{"formula": "ordered Ta0.5Nb0.5Mo3", "sg": "P4/mmm, no. 123", "case": "chromium substitutional on niobium, substitution level 1/4", "xc": "r²SCAN", "lattice constant a [Å]": 4.484, "lattice constant c [Å]": 6.342, "mean distance from the doped site to its 8 nearest neighbours [Å]": 2.700, "change in volume per atom [%]": -1.128}
{"formula": "Sc3AsS2", "sg": "Immm, no. 71", "xc": "r²SCAN", "lattice constant a [Å]": 3.751, "lattice constant b [Å]": 5.307, "lattice constant c [Å]": 11.24}
{"formula": "ordered Zr0.5Ti0.5N", "sg": "P3m1, no. 156", "case": "carbon substitutional on nitrogen (site 2 of 6), with 16.7% carbon", "xc": "r²SCAN", "lattice constant a [Å]": 3.144, "lattice constant c [Å]": 15.34, "mean distance from the doped site to its 6 nearest neighbours [Å]": 2.167, "change in volume per atom [%]": 1.230}
{"formula": "LiPbBr3", "sg": "P21/m, no. 11", "case": "gallium substitutional on lead, substitution level 1/6", "xc": "HSE", "lattice constant a [Å]": 7.377, "lattice constant b [Å]": 4.392, "lattice constant c [Å]": 10.31, "mean distance from the doped site to its 6 nearest neighbours [Å]": 2.836, "change in volume per atom [%]": -1.510}